Q: What does r²SCAN+rVV10 give for the (100) surface of MgHg3S4 (space group P-43m)?
A: The semilocal EA is 5.16 eV and the semilocal ionisation potential IP = E_vac − E_V is 5.92 eV.

Task: estimate the r²SCAN+rVV10 result for the (001) surface of Mg4VO5 (space group I4/m).
Answer: semilocal EA -0.18 eV and semilocal ionisation potential IP = E_vac − E_V 1.90 eV

Q: What does r²SCAN+rVV10 give for the (010) surface of cadmium hydroxyfluoride (Cd(OH)F) (space group Pmn2_1, no. 31)?
A: The semilocal EA is 4.71 eV and the semilocal ionisation potential IP = E_vac − E_V is 7.23 eV.

Task: estimate the r²SCAN+rVV10 result for the (011) surface of BaLaGaO4 (space group P212121) (remark: about 0.7 eV more on a face of like energy).
Answer: semilocal EA 0.72 eV and semilocal ionisation potential IP = E_vac − E_V 5.38 eV

Q: What does r²SCAN+rVV10 give for a Ge3As2Se6(0001) slab (space group R-3m, no. 166)?
A: The semilocal EA is 4.35 eV and the semilocal ionisation potential IP = E_vac − E_V is 4.68 eV.

Task: estimate the r²SCAN+rVV10 result for a ZnInAsTe(11-20) slab (space group R3m, no. 160).
Answer: semilocal EA 4.43 eV and semilocal ionisation potential IP = E_vac − E_V 5.20 eV

Q: What does r²SCAN+rVV10 give for a Cu2ZnSiTe2Se2(100) slab (space group C2, no. 5) (remark: about 0.5 eV more on a face of like energy)?
A: The semilocal EA is 3.82 eV and the semilocal ionisation potential IP = E_vac − E_V is 4.56 eV.

Q: What does r²SCAN+rVV10 give for the (010) surface of BiGaO3 (space group Pcca) (remark: about 1.9 eV more on a face of like energy)?
A: The semilocal EA is 2.49 eV and the semilocal ionisation potential IP = E_vac − E_V is 4.87 eV.

Task: estimate the r²SCAN+rVV10 result for a Mg2ZnO3(10-12) slab (space group P-3m1, no. 164).
Answer: semilocal EA 1.40 eV and semilocal ionisation potential IP = E_vac − E_V 5.32 eV

Task: estimate the r²SCAN+rVV10 result for a chalcopyrite BeSiAs2(110) slab (space group I-42d, no. 122).
Answer: semilocal EA 4.13 eV and semilocal ionisation potential IP = E_vac − E_V 5.33 eV

Q: What does r²SCAN+rVV10 give for an alpha-sodium alanate(001) slab?
A: The semilocal EA is 1.62 eV and the semilocal ionisation potential IP = E_vac − E_V is 6.74 eV.

Task: estimate the r²SCAN+rVV10 result for an Y6WO12(0001) slab (space group R-3, no. 148).
Answer: semilocal EA 2.91 eV and semilocal ionisation potential IP = E_vac − E_V 6.36 eV

Task: estimate the r²SCAN+rVV10 result for the (0001) surface of MoTeSe (space group P-3m1).
Answer: semilocal EA 4.58 eV and semilocal ionisation potential IP = E_vac − E_V 4.94 eV

Task: estimate the r²SCAN+rVV10 result for the (110) surface of Lu2GeO5 (space group C2/c) (remark: about 0.5 eV more on a face of like energy).
Answer: semilocal EA 3.12 eV and semilocal ionisation potential IP = E_vac − E_V 7.38 eV

Task: estimate the r²SCAN+rVV10 result for a SrPdF5(100) slab (space group C2/c, no. 15).
Answer: semilocal EA 6.41 eV and semilocal ionisation potential IP = E_vac − E_V 7.58 eV

Task: estimate the r²SCAN+rVV10 result for an ordered Ga0.5Al0.5N(10-10) slab (space group P3m1, no. 156).
Answer: semilocal EA 2.57 eV and semilocal ionisation potential IP = E_vac − E_V 6.12 eV

Task: estimate the r²SCAN+rVV10 result for an ordered ZnTe0.5Se0.5(11-20) slab (space group R3m, no. 160).
Answer: semilocal EA 4.22 eV and semilocal ionisation potential IP = E_vac − E_V 5.28 eV

Task: estimate the r²SCAN+rVV10 result for a Bi2Te2S(0001) slab (space group R-3m, no. 166).
Answer: semilocal EA 4.47 eV and semilocal ionisation potential IP = E_vac − E_V 4.76 eV

Task: estimate the r²SCAN+rVV10 result for an In4Sb2S9(101) slab (space group P2_1/m, no. 11).
Answer: semilocal EA 3.67 eV and semilocal ionisation potential IP = E_vac − E_V 5.44 eV

Task: estimate the r²SCAN+rVV10 result for a HfSnO4(100) slab (space group Cmmm, no. 65).
Answer: semilocal EA 4.80 eV and semilocal ionisation potential IP = E_vac − E_V 7.87 eV

Q: What does r²SCAN+rVV10 give for the (010) surface of LiScGeO4 (space group Pnma) (remark: about 0.7 eV less on a face of like energy)?
A: The semilocal EA is 2.52 eV and the semilocal ionisation potential IP = E_vac − E_V is 7.27 eV.

Q: What does r²SCAN+rVV10 give for an ordered In0.25Ga0.75N(10-1) slab (space group Cm, no. 8) (remark: from the mean of two faces 1.0 eV apart)?
A: The semilocal EA is 4.28 eV and the semilocal ionisation potential IP = E_vac − E_V is 5.66 eV.

Q: What does r²SCAN+rVV10 give for the (10-1) surface of BiSb3S6 (space group P21/m)?
A: The semilocal EA is 4.06 eV and the semilocal ionisation potential IP = E_vac − E_V is 4.94 eV.

Task: estimate the r²SCAN+rVV10 result for the (010) surface of AgCdAlTe3 (space group Cm).
Answer: semilocal EA 3.92 eV and semilocal ionisation potential IP = E_vac − E_V 4.96 eV